DFT results

[HSE06 ΔSCF on r2SCAN+rVV10 geometries] aminated monoclinic HfO2(001), with 3.8 bridging NH2 and 3.8 bridging OH per nm², surface Hf atom (bonded to 5 O and N, and to O of the adsorbate; 1.2 Å below the adsorbate-free surface's top heavy atom) beside reacted CoCp(CO)2 (turned into C7H7CoNO2 (with NH2 from the slab, on Hf)), coverage 0.95 per nm² (remark: its lab check passed, but had no case like this; the surface is metastable, as it has a lower form; other products may be lower; less sure, as electrons probably drifted into a level that the hole pulls down; less sure for a transition metal in a compound): ΔBE(Hf 4f7/2) vs. the substrate peak = -0.11 eV